DFT results

formula, system, functional, remark, "shortest interfacial Br-Ta bond, adsorbate Br to substrate Ta [Å]"
"clean c-TaN(100) substrate, distorted, after SiBr₄ adsorption", "coverage 0.65 per nm², intact", rev-vdW-DF2, "partly dissociated, with a bond stretched by over 18%; the thin slab distorts; the surface is metastable, as it has a lower form; at best metastable, as a reacted form is lower in r2SCAN+rVV10", 2.65